Computed values

| Formula | Space group | System | Functional | Lowest optical phonon at the zone centre (negative if imaginary) [cm⁻¹] |
|---|---|---|---|---|
| H1 N1 Ti1 | F-43m | +4.5% shear strain between [001] and [110] | HSE | 200.7 |